formula  space group  functional  remark  mixing energy relative to Te and Se in the P3121 structure [meV/atom]
Te11Se  C2  r2SCAN+D3(BJ)-ATM  -  0.370
TeSe5  P1  PBE  doubtful: it relaxed to a cell whose proportions differ from the given one's by over 8%  -0.852